When pyrochlore V2Lu2O7 [#227] (ε_[110] = +2.4%, uniaxial) is calculated with DFT-PBEsol, the lowest q = 0 optical phonon frequency ν_opt (minus sign if imaginary) is -319.3 1/cm. We ran SevenNet-l3i5 (machine-learned potential) on Co3Ta8Si [#89] and found that its shear modulus (VRH average) is 46.25 GPa, its polycrystalline Young's modulus (Hill) is 129.1 GPa, its highest Γ-point phonon frequency of the simulation cell is 365.1 1/cm, its energy of mixing ΔE_mix (reference states: Ta2Si and Ta2Co, both in space group I4/mcm) is -9.972 meV/atom, its Poisson's ratio (Voigt–Reuss–Hill average) is 0.396 and its polycrystalline P-wave velocity is 4.310 km s⁻¹. We ran DFT (r2SCAN) on Mg4STe3 [Cm] (-2% biaxial strain in the (001) plane) and found that its length of lattice vector a is 14.39 angstrom, its lattice parameter b is 4.338 angstrom, its cell length c is 7.810 angstrom, its theoretical density is 3.531 g/cm^3, its mean nearest-neighbor separation is 2.615 angstrom and its shortest S–neighbor distance in the first coordination shell is 2.451 angstrom. We ran LAK on ZnCdAu2 [#123] and found that its density of states within about 0.2 eV of the Fermi energy is 0.229 states/eV per atom. When GaCuPdMg [#216] is calculated with hybrid DFT (HSE06), the calculated band gap is 0.0 eV. We ran HSEsol on Tl2Li2SSe3 [#5] and found that its B_0 is 34 GPa. We ran PET-MAD-S 1.6 (machine-learned potential) on InAlN2 [Pmn21] (-1.6% uniaxial strain along [010]) and found that its volume per atom is 13 Å³ per atom. When SrBeSbH [P3m1] is calculated with DFT (r2SCAN), the direction-averaged hole mass m_h (harmonic mean) is 0.419 m₀. When AlCo2Si [#225] ((110) biaxial strain, ε = +1.6%) is calculated with HISS, the density of states within about 0.2 eV of the Fermi energy is 0.190 states/eV per atom, the spin polarisation in the vicinity of the Fermi level is 16.25 %, the max. atomic spin moment m_s is 0.994 μB, the energy difference ΔE with respect to the unstrained lattice is 7.143 meV/atom and the mean biaxial stress (tension positive) is 6.511 GPa. We ran DFT-PBEsol on CuMg [#63] and found that its density of states within about 0.2 eV of the Fermi energy is 0.337 states/eV per atom, its average electron speed at the Fermi level is 9.371 10⁵ m/s, its ħω_p (directional average) is 7.679 eV and its direction-averaged ρλ is 8.815 10⁻¹⁶ Ω m². When WSi2C3 [#156] is calculated with hybrid DFT (HSE06), the calculated band gap is 0.0 eV. When CoBa3O6 [#12] (at the lattice parameters of Ba3IrO6) is calculated with HSE12s, the max. atomic spin moment m_s is 2.222 μB. We ran DFT (r2SCAN) on Zn3CdSe4 [#215] and found that its volume per atom is 24 Å³ per atom. We ran hybrid DFT (HSE06) on GaRhCaSr [#160] and found that its calculated band gap is 0.0 eV. We ran PBEsol+DMFT on AlRu7 [#225] and found that its long-time d-shell moment in the paramagnet (maximum over sites) is 0.151 μB, its instantaneous d-shell moment (maximum over sites) is 1.596 μB and its mass enhancement m*/m is 1.237. When VWN [#156] is calculated with PBEsol+DMFT, the long-time d-shell moment in the paramagnet (maximum over sites) is 0.258 μB, the instantaneous d-shell moment (maximum over sites) is 1.819 μB and the mass enhancement m*/m is 1.235. We ran DFT (LDA) on SnHgSr [#186] and found that its density of states within about 0.2 eV of the Fermi energy is 0.194 states/eV per atom. When CdSrO2 [#166] is calculated with DFT (r2SCAN), the calculated E_g (direct) is 2.656 eV. We ran hybrid DFT (HSE06) on NbTiGe [I4/mmm] and found that its formation energy per atom is -0.6 eV/atom. When WNb2Zr3N6 [#156] is calculated with MACE-MPA-0 (machine-learned potential), the formation energy per atom is -1.2 eV/atom. We ran hybrid DFT (HSE06) on PtPbAsO6 [P312] and found that its formation energy per atom is -0.9 eV/atom. We ran DFT (r2SCAN) on ZrVAg [P4/nmm] (at 2.5 GPa) and found that its density of states within about 0.2 eV of the Fermi energy is 0.795 states/eV per atom. We ran MACE-MPA-0 (machine-learned potential) on Lu2AgP2O [C2/m] and found that its volume per atom is 18 Å³ per atom. When Tl2O2ClI [#25] is calculated with vdW-DF2, the density of states within about 0.4 eV of the Fermi energy is 0.234 states/eV per atom.